* NpSi (space group P21/m), +4.5% isotropic strain within the (100) plane: MS-B86bl density of states within about 0.4 eV of the Fermi level 2.151 states/eV per atom, largest spin moment on one atom 3.900 μB
* Mn2Ga2AlIn (space group Pmm2), Pmm2 order with 0% unlike pairs: DFT-HSE06 density of states within about 0.4 eV of the Fermi level 0.326 states/eV per atom, spin polarisation near the Fermi level -5.46 %, largest spin moment on one atom 3.389 μB
* Cd6SSe4Te (space group P3m1): DFT-r2SCAN density of states within about 0.4 eV of the Fermi level 0.124 states/eV per atom
* Sn2Cd4SeTe5 (space group P3m1), lattice fixed to that of Pb4Sn2SeTe5: DFT-HSE06 density of states within about 0.4 eV of the Fermi level 0.101 states/eV per atom
* Ag2AlO4 (space group I41/a), on the lattice of Ag2InO4: DFT-PBEsol (remark: doubtful: the average over energy may be far from the value at the Fermi level itself, and can even change the other way) density of states within about 0.4 eV of the Fermi level 0.535 states/eV per atom
* Sn2Mo3Cr3 (space group R-3), lattice fixed to that of V3Mo3Sn2: DFT-HSE06 density of states within about 0.4 eV of the Fermi level 0.571 states/eV per atom
* AgNCO (space group Pm), ordered Pm structure with 0% unlike-atom pairs: DFT (LDA) density of states within about 0.4 eV of the Fermi level 0.149 states/eV per atom
* Bi2KRbCs4 (space group P-6): N12 density of states within about 0.4 eV of the Fermi level 0.869 states/eV per atom
* Si5Ge6C (space group Pm), external pressure of 3 GPa: DFT-r2SCAN density of states within about 0.4 eV of the Fermi level 0.053 states/eV per atom
* GeAs2S2Te2 (space group Pmm2), at 0.5 GPa: r2SCAN+D3(BJ) (remark: doubtful) density of states within about 0.4 eV of the Fermi level 0.320 states/eV per atom
* NbHf7C2N2 (space group Pmm2): DFT (LDA) density of states within about 0.4 eV of the Fermi level 0.496 states/eV per atom
* ordered Mn8Sn0.5Ge0.5 (space group C2/m), +3.6% [010] uniaxial strain: DFT (LDA) (remark: doubtful: the average over energy may be far from the value at the Fermi level itself, and can even change the other way) density of states within about 0.4 eV of the Fermi level 1.256 states/eV per atom
* CuGdMg2 (space group I4/mmm): DFT-r2SCAN density of states within about 0.4 eV of the Fermi level 0.450 states/eV per atom, shear modulus (Hill average) 16.79 GPa, Young's modulus (Hill average) 45.33 GPa, highest zone-centre vibration of the computed cell 254.6 cm⁻¹, largest spin moment on one atom 7.401 μB, Poisson's ratio (Hill average) 0.349
* ZrTaNbReS8 (space group Cm): optB88-vdW density of states within about 0.4 eV of the Fermi level 0.352 states/eV per atom
* PtCoMg4Ba2 (space group Amm2), ordered Amm2 structure with 44% unlike-atom pairs: DFT-PBEsol density of states within about 0.4 eV of the Fermi level 0.765 states/eV per atom, spin polarisation near the Fermi level -3.95 %, largest spin moment on one atom 0.285 μB, energy relative to the Amm2 order with 67% unlike pairs -0.995 meV/atom
* Al3PtNb2 (space group P63/mmc): DFT-r2SCAN density of states within about 0.4 eV of the Fermi level 0.391 states/eV per atom